{"formula": "Sr2MgZn", "sg": "P4/mmm", "xc": "r²SCAN", "lattice parameter along the a axis [angstrom]": 3.938, "length of lattice vector c [angstrom]": 8.496}
{"formula": "AlIn3Ge4O14", "sg": "R-3m", "xc": "PBEsol", "E_f [eV atom⁻¹]": -1.84}
{"formula": "monoclinic Hf₂TaNbCr₂N₆", "sg": "C2, monoclinic", "xc": "HSE06", "total magnetic moment per atom [μB/atom]": 0.49}
{"formula": "tetragonal MgMo₂Si₂ (magnesium molybdenum silicide)", "sg": "P4/mbm, tetragonal", "case": "(100)-oriented surface, 9.9 Å thick layer", "xc": "r²SCAN", "average nearest-neighbor distance [angstrom]": 2.490, "film thickness t from the outermost nuclear positions [angstrom]": 8.493, "closest atom–atom distance [angstrom]": 2.414}